DFT results

With r2SCAN+rVV10, we obtain for SnZnWOx glass (Sn:Zn:W = 77:13:10) (remark: a learned potential made the glass) an average O Born effective charge Z* of -2.05 e, an average Sn Born effective charge Z* of 4.17 e, an average W Born effective charge Z* of 5.33 e and an average Zn Born effective charge Z* of 2.33 e.
With r2SCAN+rVV10, we obtain for GaGeInZnOx glass (Ga:Ge:In:Zn = 29:29:29:13) (remark: a learned potential made the glass) an optical relative permittivity ε_opt of 3.64 and a static relative permittivity of 11.1.
Calculations on amorphous In51Zn49 oxide with r2SCAN with HSE06's shift (remark: a learned potential made the glass) yield a n(633 nm) of 2.165.
Calculations on amorphous Al66Si25Sc9 oxide with HSE06 (remark: a learned potential made the glass) yield a calculated electronic band gap taking tail states into account of 5.621 eV.
Calculations on amorphous Si70Ti21Al9 oxide with r2SCAN+rVV10 (remark: a learned potential made the glass) yield a specific heat capacity in the harmonic approximation at 100 K of 0.263 J/(g K), a specific heat capacity in the harmonic approximation at 150 K of 0.410 J/(g K), a specific heat capacity in the harmonic approximation at 200 K of 0.533 J/(g K), a specific heat capacity in the harmonic approximation at 250 K of 0.635 J/(g K), a specific heat capacity in the harmonic approximation at 300 K of 0.720 J/(g K) and a specific heat capacity in the harmonic approximation at 400 K of 0.847 J/(g K).
Calculations on amorphous Si56B25Ge10Li9 oxide with r2SCAN+rVV10 (remark: a learned potential made the glass) yield a minimum thermal conductivity κ_min at 300 K from the Cahill model of 0.94 W/(m K), a Cahill-Pohl lower limit to the thermal conductivity at high T of 1.0 W/(m K), a longitudinal sound speed c_L of 4.98 km/s and a transverse elastic wave velocity of 2.96 km/s.
Calculations on SiCaOx glass (Si:Ca = 79:21) with r2SCAN (remark: a learned potential made the glass) yield a static relative permittivity of 5.722.
Calculations on Ge–Sb–Se glass (16 at.% Ge, 20 at.% Sb and 64 at.% Se) with r2SCAN+rVV10 (remark: a learned potential made the glass; this method failed its lab check; its conductivities tend to be low) yield an Allen-Feldman thermal conductivity at 300 K of 0.148 W/(m K) and a heat diffusivity at 300 K of 0.115 mm²/s.
With HSE06, we obtain for interstitial Au in amorphous Si2N2O (mean over sites) (remark: this method missed its lab check in oxides; a learned potential made the glass) an unrelaxed charge transition level from E_VBM, -1 → 0 in the -1 geometry of 1.01 eV and a vertical transition level (-1 → 0), depth below the conduction band minimum of 3.67 eV.
With r2SCAN+rVV10, we obtain for TaGaTiNbOx glass (Ta:Ga:Ti:Nb = 58:19:16:7) (remark: a learned potential made the glass) an optical relative permittivity ε_opt of 4.39 and a static relative permittivity of 19.4.
Calculations on amorphous Sb15Se75Te10 with r2SCAN+rVV10 (remark: a learned potential made the glass; its conductivities tend to be high) yield a minimum thermal conductivity κ_min at 300 K from the Cahill model of 0.24 W/(m K), a Cahill-Pohl lower limit to the thermal conductivity at high T of 0.24 W/(m K), a longitudinal sound speed c_L of 2.08 km/s and a transverse elastic wave velocity of 1.11 km/s.
Calculations on Ge–As–Se–S glass (15 at.% Ge, 9 at.% As, 69 at.% Se and 7 at.% S) with r2SCAN+rVV10 (remark: a learned potential made the glass) yield a mass density (ρ) of 4.118 g cm⁻³, an elastic modulus of 13.646 GPa, an average coordination number of 2.387, an average bond length of 2.369 Å and an energy of formation ΔE_f of -0.082 eV atom⁻¹.
Calculations on Ge–Te–Se glass (6 at.% Ge, 59 at.% Te and 35 at.% Se) with r2SCAN+rVV10 (remark: a learned potential made the glass) yield a mass density (ρ) of 5.24 g cm⁻³.
Calculations on Si-Al-O-N glass (cation ratio Si:Al = 91:9, N/(N+O) = 0.47) with r2SCAN with HSE06's shift (remark: a learned potential made the glass) yield a calculated Tauc bandgap E_g of 5.219 eV and a n(633 nm) of 1.761.
Calculations on amorphous Ga26Ge25Se49 with r2SCAN with HSE06's shift (remark: a learned potential made the glass) yield a n(1550 nm) of 3.165.
Calculations on ZrZnNbTeOx glass (Zr:Zn:Nb:Te = 77:13:5:5) with r2SCAN+rVV10 (remark: a learned potential made the glass) yield a mass density (ρ) of 5.43 g cm⁻³.